Calculated properties

## Sb substituting for Si at the (101) twin boundary in MnP-type NiSi, substituting for Si 1.8 Å from the boundary plane, one solute atom per 1.01 nm²
r2SCAN meta-GGA results
remark: not checked against measurements; may depend strongly on the coverage
segregation energy from substitutional solution in the NiSi bulk (negative when the solute is bound): -0.37 eV